LAK gives sodium thallide in No. 194 (r2SCAN structure) a product ρλ of resistivity and mean free path (constant mean free path, along a) of 41.2 ×10⁻¹⁶ Ω m², a product ρλ of resistivity and mean free path (constant mean free path, along c) of 260 ×10⁻¹⁶ Ω m² and a product ρλ of resistivity and mean free path (constant mean free path, from the conductivity's mean over directions) of 57.2 ×10⁻¹⁶ Ω m².

LAK gives MnP-type platinum monogermanide (r2SCAN structure, axes b < a < c) a product ρλ of resistivity and mean free path (constant mean free path, along a) of 18.4 ×10⁻¹⁶ Ω m², a product ρλ of resistivity and mean free path (constant mean free path, along b) of 16.6 ×10⁻¹⁶ Ω m², a product ρλ of resistivity and mean free path (constant mean free path, along c) of 20.5 ×10⁻¹⁶ Ω m² and a product ρλ of resistivity and mean free path (constant mean free path, from the conductivity's mean over directions) of 18.3 ×10⁻¹⁶ Ω m².

LAK predicts that Mo5SiB2 in I4/mcm (r2SCAN structure) has a product ρλ of resistivity and mean free path (constant mean free path, along a) of 11.3 ×10⁻¹⁶ Ω m², a product ρλ of resistivity and mean free path (constant mean free path, along c) of 8.55 ×10⁻¹⁶ Ω m² and a product ρλ of resistivity and mean free path (constant mean free path, from the conductivity's mean over directions) of 10.2 ×10⁻¹⁶ Ω m².

r2SCAN + SOC gives rhodium silicide in No. 14 (r2SCAN structure, axes a < b < c) a product ρλ of resistivity and mean free path (constant mean free path, from the conductivity's mean over directions) of 98.5 ×10⁻¹⁶ Ω m².